Simulation summary

[r2SCAN+rVV10] scheelite-type LuVO4 (space group I41/a), Cd substituting for V, 1 in 4: net spin magnetization integrated over the cell = 3 μB, largest on-site spin moment = 0.695 μB
[optB86b-vdW] Fe6CoGe (space group P4/mmm), neutral Fe-on-Ge antisite, 32-atom cell: electronic density of states near the Fermi level (within about 0.4 eV) = 0.843 states/eV per atom, spin polarisation near the Fermi level = -10.51 %, net spin magnetization integrated over the cell = 62.76 μB, largest on-site spin moment = 2.337 μB
[DFT-LDA] TaZrS2Te2 (space group P3m1, No. 156), point defect Nb_Ta, 1 in 4 (remark: doubtful: it includes the strain energy of another functional's geometry): substitution energy = -0.2 eV
[r2SCAN meta-GGA] Al2Ta5TiC4 (space group P3m1, No. 156), point defect Hf_Ti, 1 in 4: electronic density of states near the Fermi level (within about 0.4 eV) = 0.273 states/eV per atom
[HSE06 hybrid DFT] PtCa2O4 (space group Cmmm, No. 65), point defect V_O^0 (4-fold site), 28-atom cell, from the pure elements (remark: doubtful: it includes the strain energy of another functional's geometry): E_f = 2.9 eV
[GW (G0W0 from HSE06)] ordered Cs0.75Rb0.25BaAs0.5Sb0.5 (space group I4mm, No. 107): calculated band gap = 1.5 eV
[Stillinger-Weber (force field)] ordered Hg0.2Zn0.2Cd0.6S0.2Te0.8 (space group P1, No. 1): volume per atom = 31 Å^3/atom
[HSE06 hybrid DFT] ordered WSe1.5Te0.5, point defect S_Se (site 1 of 3) in a sheet, 5.56% S (remark: doubtful: differences from other cells or methods may come from unequal k-meshes, smearings or other settings): ionization potential (IP) = 5.4 eV
[r2SCAN+rVV10] Al2Pt4ScY (space group P-6m2, No. 187), point defect Ge_Al, 1 in 8: electronic density of states near the Fermi level (within about 0.4 eV) = 0.468 states/eV per atom
[DFT-LDA] W3TaS8 (space group Imm2, No. 44), point defect As_S (site 4 of 4), 1 in 16 (remark: doubtful: it includes the strain energy of another functional's geometry): substitution energy = 2.3 eV
[BEEF-vdW] Pt9Ti2Sc (space group P4/mmm, No. 123), point defect H_i^0, 24-atom cell, from the pure elements: E_f = 0.9 eV
[SevenNet-l3i5 (machine-learned potential)] Ni4CoFe5 (space group P4/m, No. 83) (remark: doubtful: it relaxed to a cell whose proportions differ from the given one's by over 8%; without LO-TO splitting): maximum zone-center phonon frequency (no LO-TO splitting) = 237 1/cm
[DFT (PBEsol)] Rb3RhF6 (space group P-3m1): volume per atom = 22 Å^3/atom
[DFT-LDA] GaTi4C2S(11-20) (space group P-6m2, No. 187), 7.8 Å film: calculated band gap = 0.0 eV
[MACE-MPA-0 (machine-learned potential)] Zn6La2Ge3(10-10) (space group P-62m, No. 189), 13.2 Å film: surface energy per unit area = 0.9 J m⁻²
[SG4] Pd3Te2 (space group R32): electronic density of states near the Fermi level (within about 0.2 eV) = 0.340 states/eV per atom
[DFT-LDA] CuScSeS (space group Cm, No. 8): harmonic average of the effective mass of holes over crystal directions = 0.386 m_e
[HSE06 hybrid DFT] Zn3K2O4 (space group C2/c, No. 15), point defect S_O (site 1 of 2), 1 in 16 (remark: doubtful: it includes the strain energy of another functional's geometry): substitution energy = 1.0 eV
[SevenNet-0 (machine-learned potential)] MgPtCuIn (space group F-43m), (110) surface, 6.7 Å film: surface energy per unit area = 0.8 J m⁻²
[DFT (PBEsol)] ScGeTe3, point defect I_Te (next to 3 Ge and 3 Sc) in a sheet, 1 in 12: electronic density of states near the Fermi level (within about 0.4 eV) = 0.400 states/eV per atom
[DFT-LDA] Al3Cu2Ag3 (space group P3m1, No. 156), point defect V_Cu^0 (next to 3 Al and 9 Cu), 32-atom cell: electronic density of states near the Fermi level (within about 0.4 eV) = 0.301 states/eV per atom
[PBEsol+D3] Bi2Sb4SeTe8 (space group Cm, No. 8), atomically thin sheet, 2 layers (remark: doubtful): EA = 4.3 eV
[r2SCAN meta-GGA] AlB3P3As (space group Pm, No. 6), point defect V_B^0 (next to 4 P), 32-atom cell, from the pure elements: E_f = 2.6 eV
[PET-OMAD-S (machine-learned potential)] Ga3Zn4Ba2Ge (space group C222, No. 21), point defect Al_Ga (5-fold site), 1 in 9: substitution energy = 0.4 eV